DFT (r2SCAN) gives the 96 O atoms in amorphous InGaZnO₄ generated with a cooling rate of 270 K/ps (defect-free, melt-quenched sample 3) (remark: such values missed their lab check; a learned potential made the glass) a mean abs(C_Q) of O-17 over all sites of 3.82 MHz, a mean abs(C_Q) of ¹⁷O (48 sites, O–metal CN = 3) of 4.96 MHz and a mean abs(C_Q) of ¹⁷O (47 sites, O–metal CN = 4) of 2.58 MHz.